DFT results

compound, symmetry, system, theory, remark, result
Mo in place of one Si atom 5.1 Å below the Si-terminated C49-TiSi2(021) surface, -, axes a < c < b, r2SCAN+rVV10 on rescaled rev-vdW-DF2 geometries, the same calculation in rev-vdW-DF2 missed its lab check on pure metals; the real surface would probably be partly covered by its own adatoms, "substitution energy (Mo taken from solid Mo, Si returned to solid Si) 2.29 eV"
nickel disilicide (NiSi2), #225, "suspended (111)-oriented film, 0.31 nm in thickness,, 3 atomic layers, both faces Si-terminated and cut 0.78 Å above the next Ni layer", RPBE on rescaled r2SCAN geometries, not checked against measurements, excess energy over the bulk crystal (0 K) 0.501 eV/atom; excess energy per nominal surface area (0 K) 0.93 J/m²